DFT results

G0W0 from r2SCAN, with the vacuum from r2SCAN predicts that BaSn2O5(100) surface [#15] has an IP (G0W0) of 5.23 eV and an electron affinity χ at the G_0W_0 level of 1.51 eV.

band alignment in G0W0 (on r2SCAN's bands) gives Ga2S3(0001) surface [#164] (remark: about 1.6 eV more on a face of like energy) an IP (G0W0) of 6.35 eV and a one-shot GW electron affinity at the most stable facet of 3.49 eV.